First-principles data

amorphous SiO2 with 4.1 OH per 100 Å² of surface, bis(cyclopentadienyl)cobalt adsorbed on a full inhibitor layer of (dimethylamino)trimethylsilane (bound by SiMe3(NMe2) + H* → SiC3H9* + C2H7N; 2.8 per nm²), less one molecule per cell,, lateral cell area: 1.45 nm² by r²SCAN+rVV10 (remark: one patch of a glass that a learned potential made; the slab has a lower form) => shortest hydrogen–oxygen distance, from the molecule to the surface 2.51 Å, Δz of the precursor's Co from the undisturbed layer's top heavy atom, positive above it 1.0 Å, adsorbate net charge from Bader analysis 0.01 e
amorphous InGaZnO4 quenched at 3 K/ps, In atom (neighbours O at 2.10, 2.12, 2.14, 2.16, 2.20 and 2.49 Å; nearest metal Ga at 3.34 Å; 2.63 Å from the defect) at interstitial H (charge +1; as a hydroxyl; nearest metals Zn at 2.4 Å, Zn at 2.5 Å, In at 2.6 Å, In at 2.8 Å and Ga at 3.3 Å) by HSE06 ΔSCF on r²SCAN geometries (remark: not checked against measurements; a learned potential made the glass; without the cell's charged background, about 0.2 eV higher per unit of positive charge) => XPS chemical shift ΔEb of the In 3d level relative to its mean in the defect-free film 0.15 eV
amorphous HfO2 with 6.7 OH per nm², after adsorbing 1.7 HCl per nm², 1.20 nm² cell by HSE06//r²SCAN+rVV10 (remark: one patch of a glass that a learned potential made) => vacuum-level shift ΔE_vac from the unmodified surface, with the slab-interior potential as reference 0.50 eV
Ru (0001), bare, reaction Ru(chd)(CO)3 → C9H7O3Ru* + H* (by C-H scission; Ru(chd)(CO)3 = tricarbonyl(1,3-cyclohexadiene)ruthenium) at a full inhibitor layer of bis(dimethylamino)dimethylsilane (bound by SiMe2(NMe2)2 → SiC6H17N2* + ½ H2; 1.9 per nm²), 1.57 nm² periodic slab, gas held at 10 Pa by transition-state theory on rev-vdW-DF2//r²SCAN+rVV10 (remark: not checked against measurements; an unconfirmed saddle; no path to this product was searched; the inhibitors move aside, over an unknown barrier; with estimated vibrations) => log₁₀ of the net reaction rate per surface site (s⁻¹) at 150 °C, side reactions ignored -10.8, log₁₀ of the net reaction rate per surface site (s⁻¹) at 250 °C, side reactions ignored -9.5, log₁₀ of the net reaction rate per surface site (s⁻¹) at 350 °C, side reactions ignored -8.6
bare (110)-oriented molybdenum surface, surface Mo atom (bonded to H and 10 Mo, and to 2 C of the adsorbate; 0.1 Å above the adsorbate-free surface's top heavy atom) beside reacted AlEt3 (split into C4H10Al (on Mo) and C2H5 (on Mo)), surface concentration Γ = 0.89 nm⁻² by r²SCAN on r²SCAN+rVV10 geometries (remark: other products may be lower) => ground-state Bader charge of Mo 0.21 e, q_Bader(Mo) with the core hole (hole charge included) -0.22 e
3-atom Ru cluster on F-covered Si(100)-(2×1), each dimer atom bearing one F, energetically lowest form found, including reactive binding to the surface by DFT (PBEsol) (remark: the same calculation in r2SCAN+rVV10 missed its lab check; an atom lies within the surface; it reacts with the surface, and a lower structure may well be missing) => energy gain per atom on clustering of isolated adatoms (positive if clustering is favourable) 0.59 eV, energy per atom relative to the bulk metal 0.80 eV, binding energy per atom relative to free atoms (positive = bound) 6.97 eV
Sn at the Rh Σ11 (113) symmetric tilt GB with [1-10] tilt axis (fcc), area per solute atom of 0.84 nm² by DFT (PBEsol) (remark: only its sign in r2SCAN was checked against measurements) => Rice-Wang strengthening energy per solute atom (positive = strengthening, negative = embrittling), solute in its most stable site on either fracture surface -1.43 eV